DFT results

Compound, Space group, System, Method, Remark, Result
Ti4AuN3, P63/mmc, "Cl substituting for N (site 1 of 2), 4.17% Cl", mBEEF, -, density of states within about 0.4 eV of the Fermi level 0.458 states/eV per atom
BaCu3InS4, "Ama2, no. 40", "In-site Al, site fraction 1/4", OFR2, doubtful: it includes the strain energy of another functional's geometry, substitution energy -1.26 eV
ordered Ga1.5Al0.5NAs, "Cm, no. 8", -, r²SCAN, -, volume 16.4 Å³/atom
In3GaN4, P-4m2, "neutral N interstitial, 32-atom cell, from the pure elements", AM05, doubtful: it includes the strain energy of another functional's geometry, formation energy 3.50 eV